Simulation summary

According to r2SCAN+rVV10, a shorted metal-ferroelectric-metal structure of Pca2_1 Hf0.5Zr0.5O2(111) with Ru(0001) as top and bottom electrodes (6 cation planes thick, ordered alloy, hcp Ru strained to fit the film, abrupt single-domain model, polarization counted from cubic fluorite, with Al in place of all the outermost cations and 1/2 O removed for each outermost cation at its top interface, polarized toward the top interface, at the interface that the polarization points away from) (remark: not checked against measurements) has an interfacial Hf–Ru contact density (Hf in the film, Ru in the electrode) of 15.5 per nm², a minimum d(Hf–Ru) across the interface (film Hf, electrode Ru) of 2.99 Å and an average Hf–Ru contact length (Hf in the film, Ru in the electrode) of 3.42 Å.